{"formula": "CuAl2", "sg": "I4/mcm", "case": "randomly placed interstitial F atoms, 2.9 per 100 lattice sites, atoms at rest, averaged over directions", "xc": "LDA + Kubo-Greenwood on PBEsol geometries", "remark": "not checked against measurements; over 15% unsure, as the sampled cells differ", "ρ0 [μΩ·cm]": 11.1, "concentration-normalised residual resistivity of the defects [μΩ cm per % of sites]": 3.9}
{"formula": "Ni60Al15N25 (amorphous)", "case": "MQ model, ferromagnetic initialisation, without lattice vibrations, both spin channels conducting in parallel", "xc": "LDA + Kubo-Greenwood on PBEsol geometries", "remark": "the same calculation in PBEsol missed its lab check on glasses; spin mixing could raise it; some light atoms bonded to each other; a learned potential made the glass", "zero-temperature resistivity [μΩ·cm]": 217}
{"formula": "NiAl", "sg": "Pm-3m", "case": "randomly placed Pt atoms on Ni sites, 25.0 per 100 lattice sites, or 50% of the Ni sites, atoms at rest, averaged over directions", "xc": "LDA + Kubo-Greenwood on PBEsol geometries", "remark": "spin-orbit coupling, which is left out, would probably raise it", "ρ0 [μΩ·cm]": 11.8, "concentration-normalised residual resistivity of the defects [μΩ cm per % of sites]": 0.47}
{"formula": "cubic molybdenum (Mo)", "sg": "Im-3m", "case": "random substitution of molybdenum by silver, c = 6.0/100 per lattice site, no phonons, direction-averaged", "xc": "LDA + Kubo-Greenwood on PBEsol geometries", "ρ0 [μΩ·cm]": 36.9, "concentration-normalised residual resistivity of the defects [μΩ cm per % of sites]": 6.1}
{"formula": "cubic elemental rhodium (Rh)", "sg": "Fm-3m", "case": "random substitution of rhodium by palladium, c = 25.0/100 per lattice site, no phonons, direction-averaged", "xc": "r2SCAN + Kubo-Greenwood on PBEsol geometries", "ρ0 [μΩ·cm]": 13.8, "concentration-normalised residual resistivity of the defects [μΩ cm per % of sites]": 0.55}
{"formula": "W54Si36C10 (amorphous)", "case": "prepared by melt quenching, static atoms", "xc": "r2SCAN + Kubo-Greenwood on PBEsol geometries", "remark": "this method missed its lab check on glasses; a learned potential made the glass", "zero-temperature resistivity [μΩ·cm]": 206}
{"formula": "Cu", "sg": "Fm-3m", "case": "randomly placed Nb atoms on Cu sites, 5.8 per 100 lattice sites, atoms at rest, averaged over directions", "xc": "PBEsol + Kubo-Greenwood", "ρ0 [μΩ·cm]": 88.7, "concentration-normalised residual resistivity of the defects [μΩ cm per % of sites]": 15}
{"formula": "TiSi2", "sg": "Fddd", "case": "randomly placed Sn atoms on Si sites, 2.9 per 100 lattice sites, or 4% of the Si sites, atoms at rest, averaged over directions", "xc": "r2SCAN + Kubo-Greenwood on PBEsol geometries", "remark": "the extrapolation to zero broadening is over 20% unsure; may be somewhat high, as the method gives the perfect crystal a resistivity too", "ρ0 [μΩ·cm]": 7.2, "concentration-normalised residual resistivity of the defects [μΩ cm per % of sites]": 2.5}
{"formula": "Rh35Ti65 (amorphous)", "case": "prepared by melt quenching, static atoms", "xc": "PBEsol + Kubo-Greenwood", "remark": "the same calculation in r2SCAN missed its lab check on glasses; a learned potential made the glass", "zero-temperature resistivity [μΩ·cm]": 149}
{"formula": "hexagonal vanadium disilicide (VSi2)", "sg": "P6_222", "case": "randomly distributed Si vacancies, 12.2 defects per 100 total sites or 18% of Si sites, initial moments parallel, no phonons, isotropic average, spin-up and spin-down conductivities summed", "xc": "r2SCAN + Kubo-Greenwood on PBEsol geometries", "remark": "spin mixing could raise it; the host has few or slow carriers, so it may be off severalfold; some moments ended antiparallel, which may not be the lowest order; the lattice partly rebuilt itself on relaxing; a cell changed shape, which a film might not allow; this functional tends to overestimate metals' moments", "ρ0 [μΩ·cm]": 226, "concentration-normalised residual resistivity of the defects [μΩ cm per % of sites]": 19}
{"formula": "hexagonal elemental ruthenium (Ru)", "sg": "P6_3/mmc", "case": "random substitution of ruthenium by molybdenum, c = 6.2/100 per lattice site, no phonons, direction-averaged", "xc": "r2SCAN + Kubo-Greenwood on PBEsol geometries", "ρ0 [μΩ·cm]": 7.4, "concentration-normalised residual resistivity of the defects [μΩ cm per % of sites]": 1.2}
{"formula": "Ru54Ta36C10 (amorphous)", "case": "prepared by melt quenching, static atoms", "xc": "r2SCAN + Kubo-Greenwood on PBEsol geometries", "remark": "this method missed its lab check on glasses; a learned potential made the glass", "zero-temperature resistivity [μΩ·cm]": 150}
{"formula": "cubic aluminium (Al)", "sg": "Fm-3m", "case": "random substitution of aluminum by magnesium, c = 5.8/100 per lattice site, no phonons, direction-averaged", "xc": "LDA + Kubo-Greenwood on PBEsol geometries", "ρ0 [μΩ·cm]": 2.4, "concentration-normalised residual resistivity of the defects [μΩ cm per % of sites]": 0.42}
{"formula": "amorphous Ru36Al24C40", "case": "melt-quenched, atoms at rest", "xc": "PBEsol + Kubo-Greenwood", "remark": "the same calculation in r2SCAN missed its lab check on glasses; the true value may be far higher, owing to localization; some light atoms bonded to each other; not fully relaxed; a learned potential made the glass", "zero-temperature resistivity [μΩ·cm]": 370}
{"formula": "Ni2Al3", "sg": "P-3m1", "case": "randomly placed interstitial O atoms, 3.0 per 100 lattice sites, begun near sites of Ni, with those atoms pushed between the sites instead, atoms at rest, averaged over directions", "xc": "LDA + Kubo-Greenwood on PBEsol geometries", "remark": "not checked against measurements; not fully relaxed", "ρ0 [μΩ·cm]": 66.6, "concentration-normalised residual resistivity of the defects [μΩ cm per % of sites]": 22}
{"formula": "tetragonal lanthanum disilicide (LaSi2)", "sg": "I4_1/amd", "case": "randomly distributed Si vacancies, 6.2 defects per 100 lattice sites, i.e. 9% of the Si sublattice, static lattice, directionally averaged", "xc": "PBEsol + Kubo-Greenwood", "remark": "from only one cell", "ρ0 [μΩ·cm]": 88.4, "concentration-normalised residual resistivity of the defects [μΩ cm per % of sites]": 14}